Calculations on oxygen outdiffusion at the palladium (111) surface (1.7 O atoms/nm², from its most stable site up to 2.15 Å deep to that on the surface) with RPBE + harmonic transition-state theory on rescaled rev-vdW-DF2 geometries and vibrations yield a log₁₀ rate constant (s⁻¹) at 200 °C of 10.1, a log₁₀ rate constant (s⁻¹) at 300 °C of 10.6 and a log₁₀ rate constant (s⁻¹) at 400 °C of 11.0.